When Mg$_2$O$_5$Zn$_3$ (Imm2, #44) ((010) in-plane biaxial strain of +0.5%) is calculated with DFT-PBEsol, the largest Zn–ligand distance in the first coordination shell is 1.988 Å and the perpendicular strain ε$_⊥$ along the (010) normal is -0.454 %.

When MgO$_2$Zn (Cm, #8) (3 GPa) is calculated with DFT-PBEsol, the largest Zn–ligand distance in the first coordination shell is 1.979 Å and the relative volume change is -2.174 %.

We ran DFT-PBE on BeTe$_4$Zn$_3$ (Cm, #8) ([001] axis strained uniaxially by +2%) and found that its largest Zn–ligand distance in the first coordination shell is 2.701 Å and its average Poisson strain is -0.491 %.

When MgCd4ZnTe6 (Cm) (-0.5% biaxial strain in the (001) plane) is calculated with DFT-r2SCAN, the largest Zn–ligand distance in the first coordination shell is 2.703 Å.

We ran DFT-PBEsol on CdZn4O5 (Cm) (-1.6% biaxial strain in the (001) plane) and found that its largest Zn–ligand distance in the first coordination shell is 1.982 Å and its perpendicular strain ε$_⊥$ along the (001) normal is 2.235 %.

When Cd$_2$S$_2$SeZn (Imm2, #44) ([010] axis strained uniaxially by -1.2%) is calculated with DFT-PBEsol, the largest Zn–ligand distance in the first coordination shell is 2.455 Å and the average Poisson strain is 0.406 %.

We ran DFT-PBE on Cd$_4$Se$_3$Te$_3$Zn$_2$ (Cm, #8) ([010] axis strained uniaxially by -2.4%) and found that its largest Zn–ligand distance in the first coordination shell is 2.683 Å and its average Poisson strain is 0.738 %.

When CdZnGa4O8 (C2/m) (+0.5% biaxial strain in the (001) plane) is calculated with DFT-PBE, the largest Zn–ligand distance in the first coordination shell is 2.195 Å and the perpendicular strain ε$_⊥$ along the (001) normal is -0.390 %.

We ran DFT-r2SCAN on Mg$_2$SeTe$_3$Zn$_2$ (Fmm2, #42) ([100] axis strained uniaxially by -1.5%) and found that its largest Zn–ligand distance in the first coordination shell is 2.666 Å and its average Poisson strain is 0.416 %.

We ran DFT-PBEsol on S$_2$SeZn$_3$ (Imm2, #44) ((010) in-plane biaxial strain of -3%) and found that its largest Zn–ligand distance in the first coordination shell is 2.423 Å and its perpendicular strain ε$_⊥$ along the (010) normal is 2.527 %.

When O$_2$SnZn (Pm, #6) (4 GPa) is calculated with PBE+D3(BJ), the largest Zn–ligand distance in the first coordination shell is 2.110 Å and the relative volume change is -6.271 %.

We ran DFT-r2SCAN on CdZn$_9$ (Amm2, #38) ((001) in-plane biaxial strain of +1.5%) and found that its largest Zn–ligand distance in the first coordination shell is 3.050 Å and its perpendicular strain ε$_⊥$ along the (001) normal is -1.668 %.